First-principles data

compound, space group, functional, d_min(Ag–first shell) [Å], longest Ag bond length in the first coordination shell [Å]
Ag5CuSn2, #6, GGA-PBE, 2.864, 3.081